DFT results

Crystal; Space group; System; Functional; Result; experiment
RbBrF6; #166; +1.5% (10-10) biaxial strain; r²SCAN+D3(BJ)-ATM; volume 17 Å³/atom; -
PtNb2S4Se2; #12; -; PBEsol+DMFT; "largest lasting moment of a d shell in the paramagnet 0.016 μB; largest instantaneous moment of a d shell 1.655 μB; mass enhancement of the quasiparticles 1.042"; -
TaSi2CGe2; #44; -; PET-MAD-S 1.6 (machine-learned potential); "shear modulus (Hill average) 40.57 GPa; Young's modulus (Hill average) 108.3 GPa; Poisson's ratio (Hill average) 0.335; longitudinal speed of sound in a polycrystal 5.155 km/s; transverse speed of sound in a polycrystal 2.566 km/s; elastic Debye temperature 328.9 K"; -
spinel Mg2GeO4; -; under uniaxial strain of +3.6% in the [001] direction, other dimensions fixed; HSE06+BSE; refractive index at 589 nm with excitons 1.864; unstrained Mg2GeO4 (spinel, Fd-3m): refractive index = 1.768 (at 589 nm)